{"compound": "the reaction Rh(acac)(cod)* → Rh(cyclo[CH2CH2CHCHCH2CHCHCH])(acac)* + H* on Rh(211) precovered with 11.2 B per nm²", "system": "1.78 nm² cell, acac: acetylacetonate, cod: 1,5-cyclooctadiene", "method": "r2SCAN+rVV10//rev-vdW-DF2", "remark": "the same calculation in rev-vdW-DF2 missed its lab check on clean surfaces' barriers; the barrier may be far too high, as the path may not begin at the reactant's lowest pose; the slab's lower magnetic state isn't used", "energy of the transition state relative to the gas-phase reactant [eV]": -2.66}
{"compound": "SiH₃Cl* → SiH₂Cl* + H* on Si-terminated PtSi(011) (b < a < c) with 17.7 Pt nm⁻² preadsorbed", "system": "in-plane cell area 1.58 nm²", "method": "RPBE//rev-vdW-DF2", "remark": "the path may rise further; only an estimate, as no saddle converged; further bonds break past the saddle; the top lies below the separated reactants or products", "energy of the transition state relative to the gas-phase reactant [eV]": 0.20}
{"compound": "surface reaction O₂(a) → 2 O(a) on iridium (211) precovered with 1.6 hfac per square nanometre", "system": "1.82 nm² cell, hfac: hexafluoroacetylacetonate", "method": "optB88-vdW//rev-vdW-DF2", "remark": "the same calculation in rev-vdW-DF2 missed its lab check on clean surfaces' barriers; any barrier to entering the layer is left out", "energy of the transition state relative to the gas-phase reactant [eV]": -2.73}
{"compound": "the reaction HCOOH* → HCOO* + H* on Mo(110) precovered with 2.7 CH2CHCH2 per nm²", "system": "1.12 nm² cell", "method": "rev-vdW-DF2", "remark": "this method missed its lab check on clean surfaces' barriers; any barrier to entering the layer is left out; further bonds break past the saddle", "energy of the transition state relative to the gas-phase reactant [eV]": -1.12}
{"compound": "CH₃OH* → CH₂OH* + H* on Ru(0001) at a MeCp precoverage of 1.9 nm⁻²", "system": "in-plane cell area 1.59 nm²", "method": "rev-vdW-DF2", "remark": "this method missed its lab check on clean surfaces' barriers; any barrier to entering the layer is left out", "energy of the transition state relative to the gas-phase reactant [eV]": 0.05}
{"compound": "the reaction SiHCl3* → SiCl3* + H* on Si-terminated TaSi2(10-12) precovered with 6.5 I per nm²", "system": "1.53 nm² cell", "method": "r2SCAN+rVV10//rev-vdW-DF2", "remark": "the same calculation in rev-vdW-DF2 missed its lab check on clean surfaces' barriers; the barrier may be too high, as the path starts above the reactants' lowest state; the surface itself rearranges; the layer rearranges into a higher form than its reference, and a lower one may exist; the search may have missed a lower arrangement of the layer", "energy of the transition state relative to the gas-phase reactant [eV]": 2.83}
{"compound": "the reaction RuCp2* → Ru(cyclo[CCHCHCHCH])(Cp)* + H* on Al/Ru-terminated RuAl(110)", "method": "RPBE//rev-vdW-DF2", "energy of the transition state relative to the gas-phase reactant [eV]": 0.72}